Calculated properties

RbMgCrF6 (space group P312) | SevenNet-0 (machine-learned potential) | bulk modulus 31 GPa
PoSe3 (space group Im-3m) | DFT-PBEsol | bulk modulus 72 GPa
Sn3CuAu2 (space group Cmcm) | PET-MAD-S 1.6 (machine-learned potential) | bulk modulus 82 GPa
Zn11Eu (space group I41/amd) | PET-OMat-S (machine-learned potential) | bulk modulus 70 GPa
InPtMg (space group F-43m) | DFT-PBEsol | bulk modulus 93 GPa
TaHfSb2 (space group P21) | PET-OMat-S (machine-learned potential) | bulk modulus 122 GPa
TaSc8 (space group I4/mmm) | DFT-PBEsol | bulk modulus 63 GPa
Sr3PdCu (space group P21/m) | SevenNet-0 (machine-learned potential) | bulk modulus 22 GPa